First-principles data

H-decorated V_O near the interface of SiO$_2$ on the polar faces of 4H-polytype SiC, 3.1 Å inside the amorphous SiO$_2$ layer from interface 1, which it forms with the Si face ((0001)) of 4H-SiC | r²SCAN (remark: one site in one model; shallow levels aren't counted) | trap charge state in equilibrium with E$_F$ at E$_v$ of 4H-SiC: 1 e | q at E$_F$ = E$_{CBM}$ (4H-SiC): 0.00 e